First-principles data

## RbPO3 in P21/c, electrons
r2SCAN+SOC results
maximum power factor divided by relaxation time at 300 K: 2.9 ×10¹⁰ W/(m K² s)
maximum power factor divided by relaxation time at 600 K: 8.3 ×10¹⁰ W/(m K² s)
maximum power factor divided by relaxation time at 900 K: 15 ×10¹⁰ W/(m K² s)

## BaTa2N4 (barium tantalum nitride) in Cc, no. 9, p-type carriers
r2SCAN+SOC results
maximum power factor divided by relaxation time at 300 K: 8.1 ×10¹⁰ W/(m K² s)
maximum power factor divided by relaxation time at 600 K: 15 ×10¹⁰ W/(m K² s)
maximum power factor divided by relaxation time at 900 K: 19 ×10¹⁰ W/(m K² s)

## ordered Sc0.125Ga0.875N in Cm, no. 8, mobile electrons
r2SCAN+SOC results
maximum power factor divided by relaxation time at 300 K: 1.8 ×10¹⁰ W/(m K² s)
maximum power factor divided by relaxation time at 600 K: 5.1 ×10¹⁰ W/(m K² s)
maximum power factor divided by relaxation time at 900 K: 9.1 ×10¹⁰ W/(m K² s)

## Zn2SiO4 in R-3, electrons
HSE06+SOC results
maximum power factor divided by relaxation time at 300 K: 2.6 ×10¹⁰ W/(m K² s)
maximum power factor divided by relaxation time at 600 K: 7.3 ×10¹⁰ W/(m K² s)
maximum power factor divided by relaxation time at 900 K: 13 ×10¹⁰ W/(m K² s)

## ordered GeTe0.875Se0.125 in R3m, no. 160, p-type carriers
HSE06+SOC results
maximum power factor divided by relaxation time at 300 K: 19 ×10¹⁰ W/(m K² s)
maximum power factor divided by relaxation time at 600 K: 49 ×10¹⁰ W/(m K² s)
maximum power factor divided by relaxation time at 900 K: 76 ×10¹⁰ W/(m K² s)

## Sr3Ta2O8 in C2/c, holes
HSE06+SOC results
remark: The holes are so heavy that they may hop rather than move in bands, which the calculation assumes
maximum power factor divided by relaxation time at 300 K: 6.9 ×10¹⁰ W/(m K² s)
maximum power factor divided by relaxation time at 600 K: 7.4 ×10¹⁰ W/(m K² s)
maximum power factor divided by relaxation time at 900 K: 7.6 ×10¹⁰ W/(m K² s)

## BaAg2SiTe3Se in P1, no. 1, mobile electrons
HSE06+SOC results
maximum power factor divided by relaxation time at 300 K: 3.0 ×10¹⁰ W/(m K² s)
maximum power factor divided by relaxation time at 600 K: 10 ×10¹⁰ W/(m K² s)
maximum power factor divided by relaxation time at 900 K: 19 ×10¹⁰ W/(m K² s)

## CaZnSn intermetallic in P6_3/mmc, no. 194, mobile electrons
r2SCAN+SOC results
remark: The undoped crystal's own electrons and holes change the coefficient by 10 μV/K or more up to 10²¹ per cm³ at 300 K, up to 10²¹ at 600 K and up to 10²¹ at 900 K, and the second set's often at heavier doping and lower temperature too. Those values hang on the overlap, and on giving electrons and holes the same relaxation time. r2SCAN can close a real gap. HSE06 gives these bands no gap
maximum power factor divided by relaxation time at 300 K: 18 ×10¹⁰ W/(m K² s)
maximum power factor divided by relaxation time at 600 K: 56 ×10¹⁰ W/(m K² s)
maximum power factor divided by relaxation time at 900 K: 85 ×10¹⁰ W/(m K² s)

## Sr6SeS5 in C2/m, no. 12, p-type carriers
r2SCAN+SOC results
largest ratio of power factor to scattering time at 300 K with a thermopower of at least 100 μV/K in magnitude: 7.3 ×10¹⁰ W/(m K² s)

## Na4SnO3 (sodium tin oxide) in Cc, no. 9, mobile electrons
r2SCAN+SOC results
maximum power factor divided by relaxation time at 300 K: 7.2 ×10¹⁰ W/(m K² s)
maximum power factor divided by relaxation time at 600 K: 15 ×10¹⁰ W/(m K² s)
maximum power factor divided by relaxation time at 900 K: 23 ×10¹⁰ W/(m K² s)

## perovskite mercury titanate in R-3c, no. 167, mobile electrons
r2SCAN+SOC results
largest ratio of power factor to scattering time at 300 K with a thermopower of at least 100 μV/K in magnitude: 3.2 ×10¹⁰ W/(m K² s)
largest ratio of power factor to scattering time at 600 K with a thermopower of at least 100 μV/K in magnitude: 8.3 ×10¹⁰ W/(m K² s)

## stannic sulfide in Fd-3m, no. 227, p-type carriers
r2SCAN+SOC results
maximum power factor divided by relaxation time at 300 K: 75 ×10¹⁰ W/(m K² s)
maximum power factor divided by relaxation time at 600 K: 100 ×10¹⁰ W/(m K² s)
maximum power factor divided by relaxation time at 900 K: 110 ×10¹⁰ W/(m K² s)